pyrochlore-type indium disilicate by SevenNet-0 (machine-learned potential) -> formation enthalpy -2.15 eV atom⁻¹
RuCr4(100) slab in #87, 12.8 Å thick by PBEsol -> vacuum work function 4.36 eV
Hf2CN(110) slab in #129, 11.4 Å thick by mBEEF (remark: doubtful: it includes the strain energy of another functional's geometry) -> surface energy 1.57 J/m^2
WTiB2(010) slab in #26, 4.5 Å thick by HISS -> calculated electronic band gap 0.00 eV
Cu4Rh3 in #139, Ag_Rh (next to 8 Cu and 4 Rh), doped with 6.67% silver by SG4 -> density of states N(E) averaged over approximately EF ± 0.4 eV 0.929 states/eV per atom
ZnSnBaSb2 in #9, Vac_Ba⁰, 30-atom cell, μi = μi(pure element) by MACE-MPA-0 (machine-learned potential) -> energy of formation 2.69 eV
Y5GeTe4 in I4/m, (001) surface, 9.0 Å film by r²SCAN+rVV10 -> vacuum work function 2.96 eV
Zr3Pd4As4 in I-42m by HSE06 -> theoretical density 7.521 g/cm³, mean nearest-neighbour distance 2.603 Å, a 6.080 Å, c 11.94 Å, average distance d_avg from Pd to the 7 nearest atoms 2.618 Å
Mg2Au4AgAl in R-3m, (11-20) surface, 9.1 Å film by HSEsol -> density of states N(E) averaged over approximately EF ± 0.2 eV 0.268 states/eV per atom
LaPd2Ge in Pnma, Cd substituting for Pd, 1 in 16 by HSE06 -> density of states N(E) averaged over approximately EF ± 0.4 eV 0.340 states/eV per atom
quadruple perovskite Cu3Ru4LaO12 by HISS -> density of states N(E) averaged over approximately EF ± 0.4 eV 0.322 states/eV per atom
W in Pm-3n, (311) surface, 5.1 Å film by r²SCAN -> density of states N(E) averaged over approximately EF ± 0.2 eV 0.958 states/eV per atom
SnIn4Zn3Ba2 in #115, Zn_In⁰ (site 2 of 3), 30-atom cell, μi = μi(pure element) by r²SCAN -> energy of formation 0.59 eV
Zr2HfSiC4(11-20) slab in #156, 3.4 Å thick by HSE06 -> surface energy 1.20 J/m^2
ferroelectric LiNbO3 in R3c by MS-PBEl -> calculated width of the largest electronic gap close to EF 3.843 eV, calculated occupied-unoccupied gap 3.843 eV; vs measured: band gap 4.0 eV (trigonal)
La2Y3 in R-3m, (11-20) surface, 3.6 Å film by r²SCAN (remark: doubtful: the cells may differ in a second way, such as a distortion that only some of them made, so their differences needn't come from the stated change) -> density of states N(E) averaged over approximately EF ± 0.2 eV 2.858 states/eV per atom
MoVNb2 in #216, Hf_V, 1/8 substitution by PBEsol -> ΔE_sub 0.36 eV
Pt3Cs2Se4 in #69, Br_Se, 1/16 substitution by PBEsol -> ΔE_sub 1.18 eV
ordered CdS0.75Te0.25(11-20) slab in #160, 10.6 Å thick by HSE06 -> mean nearest-neighbour distance 2.540 Å, z_max − z_min of the slab's atomic positions 9.787 Å, shortest nearest-neighbor distance 2.458 Å
Pd3PtCa2Si4 in #21, Ge_Si (site 3 of 3), 1/12 substitution by HSE06 -> density of states N(E) averaged over approximately EF ± 0.4 eV 0.336 states/eV per atom
NpSe3 in #11 by HSE06+D3(BJ) -> highest spin moment of any atom 3.095 Bohr magnetons
Pd2Te in #139 by PBEsol -> density of states N(E) averaged over approximately EF ± 0.2 eV 0.465 states/eV per atom, mean Fermi velocity ⟨vF⟩ 7.771 10⁵ m/s
Mn2FeGa, (110) film, about 8 Å thick, with Sn for the outermost Ga by r²SCAN -> magnetic moment 1.84 μB per atom
In5SbP2S3 in #25 by PBEsol -> atomic volume 27.9 Å³ per atom